DFT results

Formula, Space group, System, Theory, Donor transition level below the conduction band minimum [eV], Defect acceptor level above the valence band edge [eV], "Deepest defect transition level, from the nearer of the VBM and CBM [eV]", "E_f(H_i⁺, E_F = E_VBM) [eV]"
tetragonal Cu2BeSiTe4, "I-42m, no. 121", hydrogen interstitial, "r2SCAN, against HSE06's band edges", 0.63, 0.17, 0.17, 1.64